First-principles data

Task: estimate the vdW-DF-C09 result for ordered YScAl0.5Ga0.5N3 (C2, monoclinic) (remark: doubtful: it includes the strain energy of another functional's geometry).
Answer: YScAlN3–YScGaN3 mixing energy (Imm2 endmembers as reference) -3.000 meV atom⁻¹

Task: estimate the GFN1-xTB (tight binding) result for Al6GaBAs8 (P3m1, trigonal).
Answer: B0 73 GPa

Q: What does RPBE+D3(BJ) give for the (001) face of orthorhombic CsAgCl2 (5.8 Å film)?
A: The CBM depth below vacuum is 2.37 eV.

Task: estimate the r2SCAN+D3(BJ) result for the (100) surface of Cd2ZnSSe2 (I-4m2) (4.2 Å film).
Answer: surface energy γ 0.46 J/m^2

Q: What does DFT (r2SCAN) give for ordered W0.5Mo0.5Si2 (P2, monoclinic)?
A: The a is 4.583 angstrom, the b-axis length is 7.942 angstrom, the lattice parameter c is 6.596 angstrom and the lattice angle β of the conventional cell is 90.01 deg.

Task: estimate the DFT (PBE) result for AlCu (P4/mmm, tetragonal).
Answer: density of electronic states g(E) within roughly 0.2 eV on either side of the Fermi level 0.320 states/eV per atom and mean Fermi velocity ⟨vF⟩ 9.929 10⁵ m/s

Q: What does DFT (r2SCAN) give for the (010) surface of GaAlS3 (Cc) (6.4 Å film) (remark: doubtful)?
A: The shortest interatomic distance d_min is 2.165 angstrom.

Q: What does PBEsol+D3(BJ) give for the (010) face of ordered CdS0.5Se0.5 (Pmc21, orthorhombic) (14.6 Å film) (remark: doubtful: it includes the strain energy of another functional's geometry)?
A: The surface energy γ is 0.58 J/m^2.